1. SnTaTe4, 2D sheet, +1% in-plane biaxial strain: GGA-PBEsol (remark: doubtful) density of states within about 0.2 eV of the Fermi level 0.302 states/eV per atom
2. rock salt silicon carbide: GGA-PBEsol density of states within about 0.2 eV of the Fermi level 0.139 states/eV per atom, energy relative to the zinc blende structure 655.9 meV/atom
3. orthorhombic NiPtSi2 in Pmn21, #31, -3% uniaxial strain parallel to [010]: GGA-PBE density of states within about 0.2 eV of the Fermi level 0.296 states/eV per atom, energy relative to the unstrained cell 7.578 meV/atom, uniaxial stress, positive in tension -5.721 GPa
4. hexagonal tin selenide in P63/mmc, #194: GGA-PBEsol density of states within about 0.2 eV of the Fermi level 0.212 states/eV per atom, mean Fermi velocity 6.420 10⁵ m/s
5. beta1-trinickel silicide: DFT-LDA density of states within about 0.2 eV of the Fermi level 0.529 states/eV per atom, mean Fermi velocity 1.542 10⁵ m/s, shear modulus (Hill average) 124.8 GPa, Young's modulus (Hill average) 323.6 GPa, elastic constant C11 387.5 GPa, elastic constant C12 203.7 GPa; vs expt.: Young's modulus = 139.3 GPa
6. trigonal PtSeS in P3m1, #156, (0001) biaxial strain, ε = +1.5%: DFT-LDA density of states within about 0.2 eV of the Fermi level 0.113 states/eV per atom
7. tetragonal TlCu2Se2 in I4/mmm, #139: BLYP density of states within about 0.2 eV of the Fermi level 0.652 states/eV per atom
8. trigonal Ti3AgSe6 in P-3m1, #164: LDA (VWN) density of states within about 0.2 eV of the Fermi level 0.466 states/eV per atom
9. rhombohedral GaInAsSb in R3m, #160: LAK density of states within about 0.2 eV of the Fermi level 0.073 states/eV per atom
10. hexagonal WZrHfC in P-6m2, #187: vdW-DF2 density of states within about 0.2 eV of the Fermi level 0.900 states/eV per atom
11. tetragonal GeIn2Te4 in I-4m2, #119, at p = 2 GPa: GGA-PBEsol density of states within about 0.2 eV of the Fermi level 0.513 states/eV per atom
12. rhombohedral AuPd in R-3m, #166, (10-10) biaxial strain, ε = +1.2%: GGA-PBEsol density of states within about 0.2 eV of the Fermi level 0.650 states/eV per atom, mean Fermi velocity 5.107 10⁵ m/s, energy relative to the unstrained cell 2.608 meV/atom, mean in-plane stress, positive in tension 2.450 GPa
13. orthorhombic zirconium cobalt hydride in Cmcm, #63: GGA-PBE density of states within about 0.2 eV of the Fermi level 0.380 states/eV per atom, spin polarisation near the Fermi level 4.75 %, largest spin moment on one atom 0.611 μB
14. TaGe in F-43m: WC density of states within about 0.2 eV of the Fermi level 0.813 states/eV per atom, mean Fermi velocity 3.882 10⁵ m/s
15. tetragonal RbCl3 in I4/mmm, #139: GGA-PBEsol density of states within about 0.2 eV of the Fermi level 1.475 states/eV per atom, mean Fermi velocity 2.352 10⁵ m/s
16. Ti4CoAlN2 in P-6m2, -3% uniaxial strain along [0001]: r²SCAN density of states within about 0.2 eV of the Fermi level 0.682 states/eV per atom, energy relative to the unstrained cell 10.42 meV/atom, uniaxial stress, positive in tension -8.853 GPa